Calculated properties

formula & symmetry & system & method & remark & principal ¹⁷O hyperfine value (smallest in size) [MHz] & principal ¹⁷O hyperfine value (middle in size) [MHz] & principal ¹⁷O hyperfine value (largest in size) [MHz] & core-polarization part of the isotropic ¹⁷O hyperfine coupling [MHz] \\
\hline
alpha-Al2O3 & R-3c & F on O's site next to N on O's site, charge -1, spin 1/2, about C1 symmetry, nucleus: O with 4 Al at 1.86 to 1.90 Å, 1.87 Å from the atom with the most spin & HSE06 hybrid DFT & this charge is never the stable one & -101 & -102 & -122 & 3.35 \\
m-HfO$_2$ & - & Os at the Hf position (Os$_\text{Hf}$), charge +2, spin 1, about C1 symmetry, nucleus: O with 1 Os at 1.93 Å and 2 Hf at 2.17 to 2.19 Å, 1.93 Å from the atom with the most spin & HSE06 hybrid DFT & - & -1.18 & 9.57 & -28.7 & 11.5 \\